DFT results

formula  symmetry  system  theory  remark  ¹⁴N A-tensor eigenvalue of smallest magnitude [MHz]  nitrogen-14 hyperfine interaction tensor eigenvalue with the middle absolute value [MHz]  largest-magnitude principal value of the ¹⁴N hyperfine tensor [MHz]  core spin-polarisation contribution to the ¹⁴N Fermi contact term [MHz]
β-silicon nitride  P6_3/m  Ge on the N site, charge +2, spin 1/2, on the N site with 3 Si at a mean 1.73 Å, about C1 symmetry, nucleus: N with 3 Si at 1.70 to 1.75 Å, 2.83 Å from the atom with the most spin  hybrid DFT (HSE06)  this charge is never the stable one  9.61  9.83  26.6  -5.40
wurtzite gallium nitride  P6_3mc  F-vacancy pair (F_N–V_Ga), charge 0, spin 1/2, about C1 symmetry, nucleus: N with 4 Ga at 1.95 to 1.96 Å, 2.98 Å from the atom with the most spin  hybrid DFT (HSE06)  -  2.53  2.54  8.98  -2.03